At the rev-vdW-DF2 level, Br_Si in ZrSi₂(021) (Si-terminated, top-plane site) (axes c < a < b, Br relaxes off the site) (remark: this method missed its lab check on pure metals) shows an incorporation energy of Br in place of Si (Br supplied by gaseous HBr minus ½ H₂, displaced atom going to crystalline Si) of -1.97 eV and a seg. energy (ref. like site at depth 5.6 Å, negative favors this site) of -4.21 eV.